Simulation summary

formula & case & method & remark & result \\
\hline
Si_3≡Si• defect near the interface of the HfO2/SiO2/Si(001) stack & 0.4 Å into the Si from interface 1, the upper (001) face of Si against SiO2, total charge 0, reaction: Si-H → bare Si + H in a nearby bond & HSE06 + transition-state theory with a kT/h prefactor & one path at one site in one model; this method missed its lab check & log₁₀ of the forward reaction rate (s⁻¹) including zero-point energy at 125 °C -18.4; log₁₀ of the forward reaction rate (s⁻¹) including zero-point energy at 400 °C -5.4 \\
an O vacancy near the interface of amorphous HfO2 on amorphous In3GaZn2O8 & 0.5 Å into the amorphous In3GaZn2O8 from interface 1, total charge 0, reaction: the O vacancy + H2 → 2 H on its cations & HSE06 + transition-state theory with a kT/h prefactor & one path at one site in one model; not checked against measurements & log₁₀ of the forward reaction rate (s⁻¹) including zero-point energy at 125 °C 1.9; log₁₀ of the forward reaction rate (s⁻¹) including zero-point energy at 400 °C 6.6; log10 of the backward rate constant in s⁻¹, including ZPE correction, at 125 °C 1.2; log10 of the backward rate constant in s⁻¹, including ZPE correction, at 400 °C 6.2 \\
an N vacancy near the interface of Si3N4 on the polar faces of GaN & 0.8 Å into the GaN from interface 2, the N face, (000-1), of GaN against Si3N4, total charge +2, reaction: H in the N vacancy → the vacancy + H on a nearby anion & r2SCAN + transition-state theory with a kT/h prefactor & one path at one site in one model; not checked against measurements & log₁₀ of the forward reaction rate (s⁻¹) including zero-point energy at 125 °C -8.9; log₁₀ of the forward reaction rate (s⁻¹) including zero-point energy at 400 °C 0.2; log10 of the backward rate constant in s⁻¹, including ZPE correction, at 125 °C -28.0; log10 of the backward rate constant in s⁻¹, including ZPE correction, at 400 °C -11.0 \\
regular silicon-silicon bond near the interface of SiO2 on Si0.75Ge0.25(001) biaxially strained to match silicon & 1.6 Å into the Si0.75Ge0.25 from interface 1, total charge +1, reaction: Si-H-Si → Si-Si + H on a nearby anion & HSE06 + transition-state theory with a kT/h prefactor & one path at one site in one model; not checked against measurements & log₁₀ of the forward reaction rate (s⁻¹) including zero-point energy at 125 °C -4.4; log₁₀ of the forward reaction rate (s⁻¹) including zero-point energy at 400 °C 2.9 \\
a Si dangling bond (backed by two N and one O) near the interface of Si2N2O on Si(001) & 3.4 Å into the amorphous Si2N2O from interface 2, total charge 0, reaction: Si-H + H2O → Si-OH + H2 & r2SCAN+rVV10 + transition-state theory with a kT/h prefactor & one path at one site in one model; not checked against measurements & log₁₀ of the forward reaction rate (s⁻¹) including zero-point energy at 125 °C -7.2; log₁₀ of the forward reaction rate (s⁻¹) including zero-point energy at 400 °C 1.3; log10 of the backward rate constant in s⁻¹, including ZPE correction, at 125 °C -16.6; log10 of the backward rate constant in s⁻¹, including ZPE correction, at 400 °C -4.3 \\
normal Si-O bond near the interface of a-HfO2 on a-SiO2 & 1.3 Å into the amorphous SiO2 from interface 1, total charge 0, reaction: Si-O + H2O → Si-OH + H-O & HSE06 + transition-state theory with a kT/h prefactor & one path at one site in one model; not checked against measurements & log₁₀ of the forward reaction rate (s⁻¹) including zero-point energy at 125 °C -34.8; log₁₀ of the forward reaction rate (s⁻¹) including zero-point energy at 400 °C -15.1; log10 of the backward rate constant in s⁻¹, including ZPE correction, at 125 °C 0.6; log10 of the backward rate constant in s⁻¹, including ZPE correction, at 400 °C 5.9 \\
a Ge dangling bond (backed by two Si and one Ge) near the interface of SiO2 on relaxed Si0.25Ge0.75(001) & 1.4 Å into the Si0.25Ge0.75 from interface 1, total charge 0, reaction: Ge• + H2 → Ge-H + H & HISS + transition-state theory with a kT/h prefactor & one path at one site in one model; the released atom ends up bonded, not free; the same calculation in HSE06 missed its lab check & log₁₀ of the forward reaction rate (s⁻¹) including zero-point energy at 125 °C -2.7; log₁₀ of the forward reaction rate (s⁻¹) including zero-point energy at 400 °C 3.9; log10 of the backward rate constant in s⁻¹, including ZPE correction, at 125 °C 0.6; log10 of the backward rate constant in s⁻¹, including ZPE correction, at 400 °C 5.9 \\
an O vacancy near the interface of amorphous Al2O3 on amorphous SiO2 & 0.6 Å into the amorphous Al2O3 from interface 1, total charge 0, reaction: the O vacancy + H2 → 2 H on its cations & HSE06 + transition-state theory with a kT/h prefactor & one path at one site in one model; not checked against measurements & log₁₀ of the forward reaction rate (s⁻¹) including zero-point energy at 125 °C 4.3; log₁₀ of the forward reaction rate (s⁻¹) including zero-point energy at 400 °C 8.1; log10 of the backward rate constant in s⁻¹, including ZPE correction, at 125 °C -9.2; log10 of the backward rate constant in s⁻¹, including ZPE correction, at 400 °C 0.0 \\
threefold-coordinated Ge atom with one dangling bond and three Ge neighbours, near the interface between GeO2 and Ge(001) & 1.5 Å into the Ge from interface 2, total charge 0, reaction: Ge• + H2 → Ge-H + H & r2SCAN + transition-state theory with a kT/h prefactor & one path at one site in one model; the released atom ends up bonded, not free; not checked against measurements & log₁₀ of the forward reaction rate (s⁻¹) including zero-point energy at 125 °C -2.1; log₁₀ of the forward reaction rate (s⁻¹) including zero-point energy at 400 °C 4.3 \\
SiO2 on Si(001) (model 2) & Si dangling bond (backed by three Si, a model of the Pb1 centre) near the interface, 1.1 Å into the Si from interface 2, total charge -1, reaction: Si-H + H in a bond of the channel → bare Si + H2 & HSE06 + transition-state theory with a kT/h prefactor & one path at one site in one model; the bonds that change differ from those named; this method missed its lab check & log₁₀ of the forward reaction rate (s⁻¹) including zero-point energy at 125 °C 5.8; log₁₀ of the forward reaction rate (s⁻¹) including zero-point energy at 400 °C 8.9; log10 of the backward rate constant in s⁻¹, including ZPE correction, at 125 °C 5.3; log10 of the backward rate constant in s⁻¹, including ZPE correction, at 400 °C 8.6 \\
an N vacancy near the interface of SiO2 on the polar faces of GaN & 3.9 Å into the GaN from interface 1, the Ga face, (0001), of GaN against SiO2, total charge +2, reaction: H in the N vacancy → the vacancy + H on a nearby anion & HISS + transition-state theory with a kT/h prefactor & one path at one site in one model; not checked against measurements & log₁₀ of the forward reaction rate (s⁻¹) including zero-point energy at 125 °C -18.7; log₁₀ of the forward reaction rate (s⁻¹) including zero-point energy at 400 °C -5.5; log10 of the backward rate constant in s⁻¹, including ZPE correction, at 125 °C -4.1; log10 of the backward rate constant in s⁻¹, including ZPE correction, at 400 °C 3.1 \\
a-HfO2/a-InGaZn4O7 interface with a nearby oxygen vacancy & 0.9 Å into the amorphous InGaZn4O7 from interface 2, total charge 0, reaction: the O vacancy + H2 → 2 H on its cations & r2SCAN+rVV10 + transition-state theory with a kT/h prefactor & one path at one site in one model; more than one step, with one saddle converged; not checked against measurements & log₁₀ of the forward reaction rate (s⁻¹) including zero-point energy at 125 °C 9.6; log₁₀ of the forward reaction rate (s⁻¹) including zero-point energy at 400 °C 11.2; log10 of the backward rate constant in s⁻¹, including ZPE correction, at 125 °C 4.6; log10 of the backward rate constant in s⁻¹, including ZPE correction, at 400 °C 8.2 \\